an adlayer of NO on Si-terminated TaSi2(10-12), 1.53 nm² cell
functional: RPBE//rev-vdW-DF2
remark: not checked against measurements; the surface itself rearranges
mean adsorption energy (per adsorbate, negative for favorable adsorption) at a surface density of 0.7 nm⁻²: -2.05 eV
mean adsorption energy (per adsorbate, negative for favorable adsorption) at a surface density of 2.6 nm⁻²: -1.88 eV
mean adsorption energy (per adsorbate, negative for favorable adsorption) at a surface density of 3.9 nm⁻²: -1.79 eV
mean adsorption energy (per adsorbate, negative for favorable adsorption) at a surface density of 7.9 nm⁻²: -1.58 eV

reaction SiH₂(OH)-SiH₂SiH₃ + H2O (Si-Si cleavage, aqueous, Si cluster model), 3 further explicit waters, in pure water, direct path with no adduct
functional: ωB97M-V/SMD//B3LYP-D4
remark: this method missed its lab check
largest free energy barrier at 25 °C measured from the reactants or any preceding minimum: 91.0 kJ mol⁻¹
log10(k_Eyring/s⁻¹) per bond at 25 °C in pure water: -3.1

Dy-substituted GaN in the rocksalt structure (Dy cation-site fraction 25%), stress-free, one quasi-random Ga36Dy12N48 cell
functional: PBEsol
remark: the same calculation in HSE06 missed its lab check; 4f levels left out
theoretical bandgap (counting any defect levels): 1.45 eV

cyclo[CH₂CH₂CH₂CH₂CHCH] surface species on ruthenium (0001)
functional: rev-vdW-DF2
remark: this method missed its lab check on binding energies
G_ads (harmonic), 10 Pa, 200 °C: -0.23 eV
G_ads (harmonic), 10 Pa, 300 °C: 0.03 eV
G_ads (harmonic), 10 Pa, 400 °C: 0.30 eV

amorphous multicomponent oxide with In, Ga and Zn cations in a mole ratio of 5:1:3, O atom (bonded to 2 In, 1 Ga and 1 Zn; 3.72 Å from the defect) at interstitial H (charge -1; as a hydroxyl; nearest metals Zn at 2.4 Å, In at 2.6 Å, Zn at 2.6 Å, In at 2.7 Å and Zn at 2.9 Å)
functional: r2SCAN
remark: such values missed their lab check; a learned potential made the glass; it may ionize in a larger cell; metals trap two of the electrons, and in HSE06 such forms are almost never as stable as charge +1; includes a lasting rearrangement of the glass
C_Q (e²qQ/h) of ¹⁷O: -2.50 MHz
EFG tensor asymmetry: 0.88

GaInO₄Zn in No. 160, Ta_Ga center
functional: HSE06 + a hydrogenic model with r²SCAN's band mass
remark: spin-orbit coupling matters here, and is left out; less sure for a partly filled d or f shell; the host's gap may be too narrow
ε(+/2+) − Ev: 2.93 eV
Ec − ε(+/2+): 0.11 eV
ε(0/+) − Ev: 3.01 eV
Ec − ε(0/+): 0.03 eV

one N2 molecule on free-standing monolayer h-BN with a triangular nine-atom hole (six B and three N) whose 9 rim atoms each carry one H
functional: transition-state theory on r²SCAN+rVV10
remark: not checked against measurements; a lower path may be missing; rough, by a factor of ten or more; no tunnelling
common logarithm of the passage rate in s⁻¹ through one opening from gas at 1 bar and 25 °C: 5.3
log10 of the pre-exponential factor in s⁻¹ for permeation per pore from the gas at 1 bar and 25 °C: 6.1
common logarithm of the passage rate in s⁻¹ through one opening from gas at 1 bar and 400 °C: 6.3
log10 of the pre-exponential factor in s⁻¹ for permeation per pore from the gas at 1 bar and 400 °C: 6.6

the gas-phase dissociative electron attachment e⁻ + C6H6 → Ph + H⁻, parent molecule: benzene
functional: B2GP-PLYP-D3(BJ)//ωB97X-D3(BJ)
remark: not checked against measurements
0 K thermochemical limit for the reaction: 4.27 eV

O_i defect in an MIM stack, Pt(111)/a-SiO₂/Pt(111), 3.9 Å inside the electrode from interface 1, 9.9×10¹³ per cm²
functional: r2SCAN
remark: one site in one model; includes a wider rearrangement of the stack; not checked against measurements
defect formation energy at the electrode Fermi level, referenced to O₂ molecules: 0.76 eV

clean Si(001)-2×1, with one Ga atom in the nearest like top site that isn't bonded to the site, reaction SiH3CH3(g) → SiH2CH3* + H* (dissociative adsorption) at the two atoms of one dimer (bare Si and bare Si), 2.36 nm² cell
functional: transition-state theory on rev-vdW-DF2//r²SCAN+rVV10
remark: r2SCAN+rVV10 missed its lab check on barriers
log₁₀ of the rate of crossing the barrier from the gas, per free site, in s⁻¹, at p = 1 Torr and T = 400 °C: 2.2
log₁₀ of the rate of crossing the barrier from the gas, per free site, in s⁻¹, at p = 1 Torr and T = 600 °C: 2.1
log₁₀ of the rate of crossing the barrier from the gas, per free site, in s⁻¹, at p = 1 Torr and T = 800 °C: 2.1
log₁₀ of the rate of crossing the barrier from the gas, per free site, in s⁻¹, at p = 1 Torr and T = 1000 °C: 2.2
base-10 logarithm of the rate constant (s⁻¹) at 400 °C, with the adsorbed state as the initial state: 9.7
base-10 logarithm of the rate constant (s⁻¹) at 600 °C, with the adsorbed state as the initial state: 10.2

the gas-phase dissociation NbO(NH2)3 → Nb(NH2)3 + O
functional: PBE0-D3(BJ)//ωB97X-D3(BJ)
remark: not checked against measurements; a structure keeps a stray imaginary mode
bond dissociation energy at 0 K: 7.72 eV

amorphous phase of HfSiO₄, reaction Hf-O + HCl → Hf-Cl + H-O of one molecule with one Hf-O bond, at one 2.11 Å bond picked as typical, with the attacked Hf bonded to 6 O, and the leaving O to 1 Si and 2 Hf at angles of 92° and 135° to the bond
functional: transition-state theory on r²SCAN+rVV10
remark: not checked against measurements; a learned potential made the glass; the search is unsure in glasses with a metal; the attacked bond doesn't fully break; no tunnelling or back reaction
decadic logarithm of the rate coefficient in s⁻¹ for a molecule in the site neighbouring the bond at 400 °C: 12.9
log10 of the rate in s⁻¹, normalized per bond, at the equilibrium gas loading for 1 bar and 400 °C: -2.6
decadic logarithm of the rate coefficient in s⁻¹ for a molecule in the site neighbouring the bond at 900 °C: 13.1
log10 of the rate in s⁻¹, normalized per bond, at the equilibrium gas loading for 1 bar and 900 °C: 1.0

TiO₂ (anatase), (101) film at +1% biaxial strain, space group C2/m
functional: LDA
remark: not checked against measurements
strain energy referenced to the fully relaxed, stress-free cell: 6.5 meV per formula unit
average biaxial stress (+ tensile, − compressive): 3.0 GPa

rutile TiO₂ supercell (8 formula units) containing 2 interstitial Li plus 2 Ga substituting for Ti, lowest arrangement found, stress-free, space group C2, the ideal rutile cell's axes a ≤ b, single domain at 0 K and fixed strain
functional: r²SCAN+rVV10 with PBEsol's Born charges and ε∞
remark: this method missed its lab check; functionals give different forms of the rutile cell; undoped rutile TiO2 comes out much too soft
average static dielectric constant: 33.9
εa(0): 26.2
b-axis static dielectric constant: 24.3
static dielectric constant along c: 51.2

bixbyite In2O3 in Ia-3, interstitial O next to interstitial O, charge -2, atom: O with 1 O at 1.50 Å and 2 In at 2.09 to 2.14 Å, part of the defect
functional: HSE06 ΔSCF on r²SCAN geometries
remark: such values missed their lab check
O 1s core-electron binding energy shift (ΔCEBE) relative to the pristine lattice: 1.12 eV

Sb-substituted polar orthorhombic ZrO₂ with Sb on 12.5% of cation sites and 3.12% of the O sites vacant to compensate it, stress-free, one quasi-random Zr28Sb4O62 cell
functional: PBEsol
εr^S (static, mean): 30.9
static k value along the long a-axis at fixed strain: 25.4
κ along b (static, fixed strain): 31.9
clamped static relative permittivity along the polar axis c: 35.3

alpha-cristobalite SiO₂ (101) surface, single silanol coverage 4.9 /nm², reaction O-SiPh(OMe)2* + H2O → O-Si(OH)(OMe)2* + C6H6 (co-reactant's ligand exchange; following O-H* + SiPh(OMe)3 → O-SiPh(OMe)2* + MeOH; the grafted Si is bonded to one O of the surface), 1.63 nm² cell
functional: rev-vdW-DF2//r²SCAN+rVV10
remark: not checked against measurements
binding energy before reaction (negative if bound): -0.67 eV
reaction energy with both reactants and products at infinite separation: -0.78 eV
E_rxn at the most stable site found (separated products vs. separated reactants): -0.99 eV
reaction energy excluding product desorption (separated reactants to adsorbed products): -1.09 eV
desorption energy of the gas-phase product: 0.31 eV

SiClF₃(ads) → SiF₃(ads) + Cl(ads) on NiSi(111) with mixed Ni/Si termination
functional: harmonic transition-state theory on RPBE//rev-vdW-DF2
log10 of the reverse rate constant in s⁻¹ at 300 °C, per site at unit coverages: -3.7
log10 of the reactive sticking probability at 300 °C: -11.2

AlSb in F-43m, Tl on Al's site at the intrinsic stacking fault on (111), charge 0
functional: r²SCAN (VASP)
relaxation volume at a bulk-like site far from the fault plane: 12.5 Å³

Ge (Fd-3m) with Sb on 0.781% of the Ge sites (3.4×10²⁰ cm⁻³), periodic array of neutral dopants, at the undoped r2SCAN lattice, no spin-orbit coupling, conduction band edge taken at L
functional: TASK on r²SCAN geometries
remark: the same calculation in HSE06 missed its lab check; the band edge that is followed isn't the host's outermost in this method
theoretical band gap change of the undoped host at the same electron concentration in a jellium background: -0.006 eV

H-covered Si(001)-2×1 with unrebonded SB steps, reaction BH3(g) + H* → BH2* + H2(g) (exchange with a surface group; the two bonds swap partners) at a surface Si atom at a step's edge, 4.73 nm² cell
functional: r²SCAN+rVV10
d_B-Si (new bond, final state): 1.94 Å

fluorinated monoclinic HfO2(-111), with 18.3 F per nm², C atom (bonded to H and 2 C; one of 5 alike) of intact adsorbed aniline, coverage 0.76 per nm²
functional: HSE06 ΔSCF on r²SCAN+rVV10 geometries
remark: its lab check passed, but had no case like this; the surface is metastable, as it has a lower form; a bond of the surface opens
C 1s core ionization energy (relative to the vacuum level of the surface with no adsorbate, calibrated using one experimental peak): 290.86 eV

tetragonal perovskite BaO₃Ti, Zn_Ba center
functional: r2SCAN
remark: the perfect host is probably unstable at 0 K
zinc Bader net charge at a total defect charge of 0: 1.33 e

migration of the C atom from a deeper site toward the Si-terminated (111) surface of NiSi₂, 2.0 C atoms/nm², from its most stable site up to 2.58 Å deep to that on the surface
functional: BEEF-vdW on rescaled rev-vdW-DF2 geometries
remark: not checked against measurements
overall activation energy (no ZPE): 0.34 eV